DFT results

Mn1 Sc1 Si1 (P4/nmm, No. 129) | PBEsol | net magnetization: 0.7 Bohr magnetons per atom
F6 Ni1 Sr2 (P-3m1, No. 164) | rev-vdW-DF2+SOC | net magnetization: 0.2 Bohr magnetons per atom
Ca1 Ir1 O3, (001)-cut slab, ≈10 Å thick, O → S substitution at the outermost O sites | PBEsol | net magnetization: 0.1 Bohr magnetons per atom
(010)-oriented Co3 Si1 surface (Cmcm, No. 63), 7.3 Å thick film | r2SCAN | net magnetization: 1.0 Bohr magnetons per atom
NdSb2O4I (P4/mmm) | PBEsol | net magnetization: 0.4 Bohr magnetons per atom
N1 Ni6 Pd2, (111)-cut slab, roughly 8 angstroms thick, using the ordered phase's crystallographic axes, outermost nickel atoms replaced by cobalt | PBEsol | net magnetization: 0.7 Bohr magnetons per atom
Ca1 Cu3 Ge2 O12 Si2 (C2/m, No. 12) | r2SCAN | net magnetization: 0.1 Bohr magnetons per atom
(010)-oriented Sr2PbO4-type Mn2GeO4 surface, 13.9 Å thick film | HSE06 (remark: not the ground state) | net magnetization: 1.4 Bohr magnetons per atom
As2 Ca1 Co4, (100)-cut slab, roughly 14 angstroms thick, using the ordered phase's crystallographic axes, outermost arsenic atoms replaced by phosphorus | r2SCAN | net magnetization: 0.7 Bohr magnetons per atom
Co3 Cu1 (P4/mmm, No. 123) | PBEsol+SOC | net magnetization: 1.2 Bohr magnetons per atom
(100)-oriented Ba2 Mn1 O4 surface (I4/mmm, No. 139), 9.8 Å thick film | r2SCAN (remark: not the ground state) | net magnetization: 0.5 Bohr magnetons per atom
Mn1 Sb2 Zr5 (I4/mcm, No. 140) | HSE06 | net magnetization: 0.2 Bohr magnetons per atom
Zr3TiVAg (I4/mmm) | PBEsol+SOC (remark: doubtful) | net magnetization: 0.1 Bohr magnetons per atom
Mn4CoCu3Zn8 (Fmmm) | PBEsol | net magnetization: 0.8 Bohr magnetons per atom
(11-20)-oriented Cu1 Fe1 Sb1 surface (R3m, No. 160), 4.1 Å thick film | HSE06 | net magnetization: 1.2 Bohr magnetons per atom
P1 Pu4 Sb3 (Pm-3m, No. 221) | MGGAC | net magnetization: 2.5 Bohr magnetons per atom
Au2 Co2 Ni1 Pt3 (P-1, No. 2) | r2SCAN | net magnetization: 0.7 Bohr magnetons per atom
(100)-oriented Na2 Ni1 O2 Rb1 surface (I4/mmm, No. 139), 9.3 Å thick film | r²SCAN+rVV10 | net magnetization: 0.2 Bohr magnetons per atom
Ca3 Co1 Mn1 O6 (R-3c, No. 167) | r²SCAN0 | net magnetization: 0.5 Bohr magnetons per atom
(100)-oriented Co1 Ga1 Mn1 surface (I4mm, No. 107), 7.4 Å thick film | r2SCAN | net magnetization: 1.7 Bohr magnetons per atom
MnFeAs (P-62m), (10-10) surface, 10.7 Å film | HSE06 | net magnetization: 2.0 Bohr magnetons per atom
MgCe (Pm-3m) | HISS (remark: doubtful) | net magnetization: 0.1 Bohr magnetons per atom
Co3 Mo1 Pt4 W1 (Cm, No. 8) | r2SCAN | net magnetization: 0.4 Bohr magnetons per atom
Fe2P2O7 (P21/c), (010) surface, 4.9 Å film | PBEsol | net magnetization: 0.7 Bohr magnetons per atom
(11-20)-oriented F6 Ir1 K1 surface (R-3m, No. 166), 11.4 Å thick film | r2SCAN | net magnetization: 0.2 Bohr magnetons per atom
(10-10)-oriented Mn1 Sn1 surface (P6/mmm, No. 191), 16.9 Å thick film | HSE06 | net magnetization: 1.9 Bohr magnetons per atom
(0001)-oriented Fe6 Ge4 Sc1 surface (R-3m, No. 166), 19.6 Å thick film | PBEsol (remark: not the ground state) | net magnetization: 1.0 Bohr magnetons per atom
Cr1 O6 Pd2 (C2/m, No. 12), 2D sheet, thickness 1 layer | r²SCAN+rVV10 | net magnetization: 0.2 Bohr magnetons per atom
Ni5Co5Cu (Cm) | PBEsol | net magnetization: 1.0 Bohr magnetons per atom
MnBiS2Cl (Pnma), (010) surface, 5.7 Å film | HSE06 (remark: not the ground state) | net magnetization: 1.0 Bohr magnetons per atom
NaCl-type PuAs | r2SCAN | net magnetization: 2.5 Bohr magnetons per atom; vs measured: saturation moment per atom 0.335 μB
Mn1 Pd3 Pt1 Zn3 (Pmmm, No. 47) | LDA | net magnetization: 0.6 Bohr magnetons per atom